First-principles data

Q: What does DFT-PBE give for ordered YSc0.5AlIn1.5N4 (Cmm2) (remark: doubtful: the gap is so narrow that the bands may be inverted)?
A: The harmonic mean of the directional hole effective masses is 0.227 m_e.